Computed values

NaGaGeO4 [I-4, tetragonal] by SCAN+rVV10 => reciprocal of the direction-averaged inverse hole effective mass 2.564 m_0
MgCd2ZnSe4 [R3m, rhombohedral] by r²SCAN+D3(BJ) => reciprocal of the direction-averaged inverse hole effective mass 0.360 m_0
Fr2AgBiBr2Cl4 [I4/mmm, tetragonal] by GAM => reciprocal of the direction-averaged inverse hole effective mass 0.442 m_0
CsRbHOBr [Cm, monoclinic] by DFT (PBEsol) (remark: doubtful) => reciprocal of the direction-averaged inverse hole effective mass 2.504 m_0
BaSrMgTeO6 [Cm, monoclinic] by r2SCAN meta-GGA (remark: doubtful) => reciprocal of the direction-averaged inverse hole effective mass 1.208 m_0
BaSnN2 [I-42d, tetragonal] by r2SCAN meta-GGA => reciprocal of the direction-averaged inverse hole effective mass 1.353 m_0
MgTa2O6 [C2/m, monoclinic] by AM05 => reciprocal of the direction-averaged inverse hole effective mass 2.775 m_0
PbSi5C6 [Pmm2, orthorhombic] by TASK => reciprocal of the direction-averaged inverse hole effective mass 0.647 m_0
LiCd2AlSe4 [I-42m] by N12 => reciprocal of the direction-averaged inverse hole effective mass 0.393 m_0, G_Hill 17.56 GPa, E_Hill 46.37 GPa, C11 59.11 GPa, C12 33.27 GPa
Sb2S2Se [R3m, rhombohedral] by DFT-LDA => reciprocal of the direction-averaged inverse hole effective mass 0.190 m_0
Ba2CaSe3 [P-3m1] by r2SCAN meta-GGA => reciprocal of the direction-averaged inverse hole effective mass 0.546 m_0, G_Hill 25.15 GPa, E_Hill 62.98 GPa, C11 71.62 GPa, C12 23.89 GPa
BaMgTe2 [R3m] by DFT-LDA => reciprocal of the direction-averaged inverse hole effective mass 0.251 m_0
BiNbO4 [P2/c, monoclinic] by r2SCAN meta-GGA => reciprocal of the direction-averaged inverse hole effective mass 0.881 m_0
Mg2CdHgS2Se2 [Pmm2, orthorhombic] by r2SCAN meta-GGA (remark: doubtful) => reciprocal of the direction-averaged inverse hole effective mass 0.448 m_0
LaGaSeS [Pm] by TM => reciprocal of the direction-averaged inverse hole effective mass 0.408 m_0
BiSb3S2Te4 [R3m, rhombohedral] by DFT-LDA (remark: doubtful: the gap is so narrow that the bands may be inverted) => reciprocal of the direction-averaged inverse hole effective mass 0.114 m_0
RbBeAs [P-6m2, hexagonal] by mTASK (remark: doubtful) => reciprocal of the direction-averaged inverse hole effective mass 0.360 m_0
NaAgS [Cmme, orthorhombic] by DFT (PBEsol) => reciprocal of the direction-averaged inverse hole effective mass 0.799 m_0, G_Hill 7.35 GPa, E_Hill 20.41 GPa, ν_VRH 0.388, polycrystalline longitudinal elastic wave velocity v_l 3.238 km s⁻¹
ordered Sc0.2Ga0.8N [I4/m, tetragonal] by DFT (PBEsol) (remark: doubtful) => reciprocal of the direction-averaged inverse hole effective mass 0.526 m_0
LiAgGa2S4 [I-42m, tetragonal] by mBEEF (remark: doubtful) => reciprocal of the direction-averaged inverse hole effective mass 1.063 m_0
Na2Ba2BiSb [P-4m2, tetragonal] by DFT (PBEsol) (remark: doubtful) => reciprocal of the direction-averaged inverse hole effective mass 0.954 m_0
Na2Al2SSe3 [C2, monoclinic] by DFT (PBEsol) (remark: doubtful) => reciprocal of the direction-averaged inverse hole effective mass 0.602 m_0
MgPb2Br5Cl [Cm, monoclinic] by r2SCAN meta-GGA => reciprocal of the direction-averaged inverse hole effective mass 1.142 m_0
TiPt2S6 [C2/m, monoclinic] by HSE06+D3(BJ) (remark: doubtful) => reciprocal of the direction-averaged inverse hole effective mass 0.918 m_0
Li3AgCl4 [I-42m, tetragonal] by DFT (PBEsol) (remark: doubtful) => reciprocal of the direction-averaged inverse hole effective mass 2.552 m_0
Rb2SnCl2I4 [C2/m, monoclinic] by r2SCAN meta-GGA => reciprocal of the direction-averaged inverse hole effective mass 0.896 m_0
TiSi3C4 [P3m1, trigonal] by DFT (PBEsol) => reciprocal of the direction-averaged inverse hole effective mass 0.724 m_0, G_Hill 91.04 GPa, E_Hill 237.8 GPa, C11 414.4 GPa, C12 111.6 GPa
InGaTeS2 [Cmc21] by rVV10 => reciprocal of the direction-averaged inverse hole effective mass 0.539 m_0, G_Hill 18.15 GPa, E_Hill 46.32 GPa, frequency of the highest optical mode at Γ in the computed cell 348.1 cm^-1, ΔH_mix relative to InGaTe3 (Cmc21) and InGaS3 (Cmc21) -0.103 meV/atom, ν_VRH 0.276
Ag4Hg2Si2Te5Se3 [P1, triclinic] by r2SCAN meta-GGA => reciprocal of the direction-averaged inverse hole effective mass 0.351 m_0, G_Hill 10.12 GPa, E_Hill 27.36 GPa, ΔH_mix relative to Ag2HgSiTe4 (Pmn21) and Ag2HgSiSe4 (Pmn21) 5.760 meV/atom, ν_VRH 0.352, polycrystalline longitudinal elastic wave velocity v_l 2.670 km s⁻¹
Ga2SeS4 [C2/m, monoclinic] by DFT-LDA => reciprocal of the direction-averaged inverse hole effective mass 0.627 m_0, frequency of the highest optical mode at Γ in the computed cell 411.6 cm^-1
Mg3Cd2ZnSe6 [P3m1, trigonal] by r2SCAN meta-GGA => reciprocal of the direction-averaged inverse hole effective mass 0.482 m_0
SrSnSSe [Pmm2] by WC (remark: doubtful: the gap is so narrow that the bands may be inverted) => reciprocal of the direction-averaged inverse hole effective mass 0.072 m_0